Calculated properties

## CaPtO3 (Cmcm)
r2SCAN+rVV10 results
theoretical density: 8.32 g cm⁻³
decomposition energy (negative if stable): -36 meV per atom
atomisation energy per atom: 5.23 eV/atom

## Ga1 N1 Sr2 (#62)
r2SCAN meta-GGA results
theoretical density: 4.38 g cm⁻³
decomposition energy (negative if stable): 41 meV per atom
atomisation energy per atom: 3.45 eV/atom
density of states at the Fermi energy: 0.39 per eV per atom

## Al3 C1 Zr5(10-12) slab (#193)
r2SCAN meta-GGA results
surface energy σ: 1.89 J/m^2

## Ca1 Cl1 O2 Sb1 (#11)
r2SCAN+rVV10 results
shear modulus: 24 GPa
Young's modulus: 62 GPa

## Cd2 P3 Sb1 Sn2 (#5)
r2SCAN+rVV10 results
BTE-calculated LTC along the a axis at 300 K using r2SCAN: 8.31 W m-1 K-1
component of the lattice thermal conductivity tensor along b at 300 K (DFT-r2SCAN, BTE): 7.64 W m-1 K-1
lattice thermal conductivity along the c axis at 300 K (BTE, r2SCAN): 9.17 W m-1 K-1
Λ_50 at 300 K (phonon BTE, r2SCAN): 263.5 nm
κ_L (avg., isotopically pure, 300 K, r2SCAN-BTE): 8.61 W m-1 K-1
four-phonon contribution to the total scattering rate of heat-carrying phonons at 300 K (BTE, r2SCAN): 15.2 %

## Ge1 Na2 O4 Zn1 (#31)
r2SCAN meta-GGA results
net magnetization: 0.00 μB per atom

## Cd4GeS6 (Cc)
r2SCAN meta-GGA results
shear modulus: 19 GPa
Young's modulus: 49 GPa

## Chevrel-phase YMo₆S₈
r2SCAN meta-GGA results
enthalpy of formation: -1.06 eV/atom

## rhombohedral Bi₂Se₃
r2SCAN+D4 results
net magnetization: 0.00 μB per atom

## perfluoropentacene (C₂₂F₁₄)
r2SCAN+D4 results
bulk modulus K: 15 GPa

## Bi3W2SbO12 (P1)
AMSET without the carriers' screening of phonons (r2SCAN's bands fitted to HSE06's, with spin-orbit coupling) results
POP share of the total electron scattering rate at 900 K (pure crystal): 92 %
AMSET peak σS² along the most favourable axis divided by σS² along the least favourable axis at equal n-type doping and 900 K: 78.5
maximum n-type power factor along the best axis at 900 K (AMSET): 4.9 μW/(cm K²)
electron conductivity σ_n at 900 K (10¹⁹ electrons/cm³, AMSET): 2 S/cm
electron mobility at n = 10¹⁹ cm⁻³ and 900 K (AMSET): 1 cm²/Vs

## half-Heusler LiZnAs (F-43m)
r2SCAN+rVV10 results
volume per atom: 17.0 A^3/atom